the reaction Zn(C2H5)Cl* → Zn(C2H5)* + Cl* on Mo(110) / r2SCAN+rVV10//rev-vdW-DF2 (remark: the same calculation in rev-vdW-DF2 missed its lab check; no saddle, as the path falls straight to the products; a reactant or product has no intact minimum) / energy of the proposed path's top relative to the gas-phase reactant -1.96 eV
the reaction SiH3OC(CF3)(CHC(CF3)(O))* → SiH2OC(CF3)(CHC(CF3)(O))* + H* on Rh(111) / r2SCAN+rVV10//rev-vdW-DF2 (remark: the same calculation in rev-vdW-DF2 missed its lab check; it probably has a faster way to split; no saddle was found on the path; the slab's lower magnetic state isn't used; a reactant or product has no intact minimum; further bonds break past the saddle) / energy of the proposed path's top relative to the gas-phase reactant -0.51 eV
the reaction SiH3OH* → SiH2OH* + H* on Ru(10-15) / optB88-vdW//rev-vdW-DF2 (remark: the same calculation in rev-vdW-DF2 missed its lab check; it probably has a faster way to split; no saddle, as the path falls straight to the products; a reactant or product has no intact minimum) / energy of the proposed path's top relative to the gas-phase reactant -2.65 eV
Al(CH$_{3}$)$_{2}$Br* fragmentation step giving Al(CH$_{3}$)Br* + CH$_{3}$* on an W(110) slab / RPBE//rev-vdW-DF2 (remark: no saddle, as the path falls straight to the products; a reactant or product has no intact minimum) / energy of the proposed path's top relative to the gas-phase reactant -1.28 eV